First-principles data

DFT-r2SCAN run on In₃RhMg₃ (space group P6₃/mmc, hexagonal) finished: D(E) averaged from about 0.4 eV below to about 0.4 eV above E_F = 0.355 states/eV per atom
DFT-r2SCAN run on GaCu₂Pt₉ (space group P4/mmm, tetragonal) finished: D(E) averaged from about 0.4 eV below to about 0.4 eV above E_F = 0.769 states/eV per atom
rVV10 run on Ta2W2S3Se5 (space group Pm), neutral Ta vacancy (site 1 of 2), 24-atom cell finished: D(E) averaged from about 0.4 eV below to about 0.4 eV above E_F = 0.266 states/eV per atom
DFT-HSE06 run on InZr₄SiC₂ (space group P6̄m2, hexagonal), neutral In vacancy, 32-atom cell finished: D(E) averaged from about 0.4 eV below to about 0.4 eV above E_F = 0.352 states/eV per atom
DFT-r2SCAN run on InAg₂Au₃ (space group Pmmn, orthorhombic), neutral Ag vacancy, 24-atom cell finished: D(E) averaged from about 0.4 eV below to about 0.4 eV above E_F = 0.273 states/eV per atom
optB88-vdW run on WPdNi6 (space group P4/mmm) finished: D(E) averaged from about 0.4 eV below to about 0.4 eV above E_F = 1.053 states/eV per atom
DFT-PBEsol run on cubic SnNi₂U finished: D(E) averaged from about 0.4 eV below to about 0.4 eV above E_F = 1.664 states/eV per atom
DFT-r2SCAN run on MoW₄Ta (space group P3̄m1, trigonal), neutral antisite Ta on the W sublattice (next to 3 Mo and 5 W), 36-atom cell finished: D(E) averaged from about 0.4 eV below to about 0.4 eV above E_F = 0.404 states/eV per atom
DFT-HSE06 run on InY₂La (space group I4̄m2, tetragonal) finished: D(E) averaged from about 0.4 eV below to about 0.4 eV above E_F = 0.965 states/eV per atom
r²SCAN+SOC run on Mg2Sc2Pt3 (space group R-3m) finished: D(E) averaged from about 0.4 eV below to about 0.4 eV above E_F = 0.435 states/eV per atom
BLYP run on Ca4Zn2Al (space group R-3m) finished: D(E) averaged from about 0.4 eV below to about 0.4 eV above E_F = 0.685 states/eV per atom
DFT-r2SCAN run on Sc₅SbP₃Se (space group Cm, monoclinic) finished: D(E) averaged from about 0.4 eV below to about 0.4 eV above E_F = 0.230 states/eV per atom, energy of mixing ΔE_mix (reference states: Sc₅Sb₄Se and Sc₅P₄Se, both in space group I4/m) = 43.12 meV per atom
DFT-HSE06 run on B19 PdTi, Au substitutional on Pd, 1 in 16 (remark: doubtful: the cells may differ in a second way, such as a distortion that only some of them made, so their differences needn't come from the stated change) finished: D(E) averaged from about 0.4 eV below to about 0.4 eV above E_F = 0.662 states/eV per atom
HSE12s run on Nb₅Si₃ (space group Fmmm, orthorhombic), Cr substitutional on Si (9-fold site), 1 in 12 finished: D(E) averaged from about 0.4 eV below to about 0.4 eV above E_F = 0.316 states/eV per atom
vdW-DF2 run on In5Te6 (space group C2/m) finished: D(E) averaged from about 0.4 eV below to about 0.4 eV above E_F = 0.285 states/eV per atom
DFT-r2SCAN run on SnZr₃N (space group Cmcm, orthorhombic), Ti substitutional on Sn, 1 in 6 finished: D(E) averaged from about 0.4 eV below to about 0.4 eV above E_F = 0.551 states/eV per atom
BEEF-vdW run on Mo₄Ta (space group I4/mmm, tetragonal), Nb substitutional on Mo (8-fold site), 1 in 20 (remark: doubtful: the average over energy may be far from the value at the Fermi level itself, and can even change the other way) finished: D(E) averaged from about 0.4 eV below to about 0.4 eV above E_F = 0.491 states/eV per atom
v2-sregTM run on Al₃Ru₂ (space group I4/mmm, tetragonal), Mo substitutional on Ru, 1 in 10 finished: D(E) averaged from about 0.4 eV below to about 0.4 eV above E_F = 0.316 states/eV per atom
DFT-r2SCAN run on Mo₂WNbSe₈ (space group Imm2, orthorhombic), neutral Se vacancy (site 4 of 4), 24-atom cell (remark: doubtful: the average over energy may be far from the value at the Fermi level itself, and can even change the other way) finished: D(E) averaged from about 0.4 eV below to about 0.4 eV above E_F = 0.166 states/eV per atom
DFT-HSE06 run on Zn₃Pd₅Sr₄ (space group P6̄m2, hexagonal), Hg substitutional on Zn (site 2 of 2), 1 in 9 finished: D(E) averaged from about 0.4 eV below to about 0.4 eV above E_F = 0.311 states/eV per atom
r²SCAN-L run on Al₄Au₈Y (space group P1̄, triclinic), neutral antisite Y on the Au sublattice (next to 4 Al, 5 Au and 1 Y), 26-atom cell finished: D(E) averaged from about 0.4 eV below to about 0.4 eV above E_F = 0.320 states/eV per atom
TM run on FeCr₃Nb₂ (space group R3̄m, rhombohedral), Mo substitutional on Nb, 1 in 8 finished: D(E) averaged from about 0.4 eV below to about 0.4 eV above E_F = 1.079 states/eV per atom, spin polarization near E_F = 11.96 %, total spin magnetic moment of the cell = 11.25 Bohr magnetons, max. atomic spin moment m_s = 1.879 Bohr magnetons
DFT-HSE06 run on ZnNiRuSc (space group F4̄3m, cubic), Nb substitutional on Sc, 1 in 8 finished: D(E) averaged from about 0.4 eV below to about 0.4 eV above E_F = 0.374 states/eV per atom
TASK run on GaCuPdY₃Mg₃ (space group P3, trigonal), neutral N interstitial, 27-atom cell finished: D(E) averaged from about 0.4 eV below to about 0.4 eV above E_F = 0.574 states/eV per atom
r²SCAN+rVV10 run on In2Te3 (space group P-3m1) finished: D(E) averaged from about 0.4 eV below to about 0.4 eV above E_F = 0.421 states/eV per atom
DFT-PBEsol run on Ta3Nb5Si6 (space group Amm2) finished: D(E) averaged from about 0.4 eV below to about 0.4 eV above E_F = 0.528 states/eV per atom, energy of mixing ΔE_mix (reference states: Nb₄Si₃ and Ta₄Si₃, both in space group I4/mmm) = 0.443 meV per atom
DFT-PBEsol run on LuYSi₂ (space group Pm, monoclinic) finished: D(E) averaged from about 0.4 eV below to about 0.4 eV above E_F = 0.504 states/eV per atom, G_Hill = 71.14 GPa, VRH Young's modulus = 172.4 GPa, energy of mixing ΔE_mix (reference states: YSi and LuSi, both in space group Cmcm) = 8.325 meV per atom, Poisson's ratio ν_H in the Hill approximation = 0.211, speed of sound (longitudinal, polycrystalline) = 5.440 km/s
DFT-HSE06 run on FeScGe (space group P4/nmm, tetragonal), Co substitutional on Fe, 1 in 8 finished: D(E) averaged from about 0.4 eV below to about 0.4 eV above E_F = 0.328 states/eV per atom, spin polarization near E_F = -38.49 %, total spin magnetic moment of the cell = 21.04 Bohr magnetons, max. atomic spin moment m_s = 2.995 Bohr magnetons
DFT-r2SCAN run on VMo₂WTe₈ (space group P1, triclinic), neutral antisite Te on the Mo sublattice (site 2 of 2), 24-atom cell (remark: doubtful) finished: D(E) averaged from about 0.4 eV below to about 0.4 eV above E_F = 0.261 states/eV per atom, spin polarization near E_F = 10.95 %, total spin magnetic moment of the cell = 1.976 Bohr magnetons, max. atomic spin moment m_s = 1.768 Bohr magnetons
DFT-r2SCAN run on WNbTiO₈ (space group Amm2, orthorhombic) finished: D(E) averaged from about 0.4 eV below to about 0.4 eV above E_F = 0.251 states/eV per atom, spin polarization near E_F = -53.93 %, max. atomic spin moment m_s = 0.571 Bohr magnetons
rVV10 run on WTiMo2S8 (space group Pmm2), Sb substituting for Mo (site 2 of 2), 1 in 4 finished: D(E) averaged from about 0.4 eV below to about 0.4 eV above E_F = 0.297 states/eV per atom
optPBE-vdW run on Mo₃NbC₂N₂ (space group P6̄m2, hexagonal) finished: D(E) averaged from about 0.4 eV below to about 0.4 eV above E_F = 0.273 states/eV per atom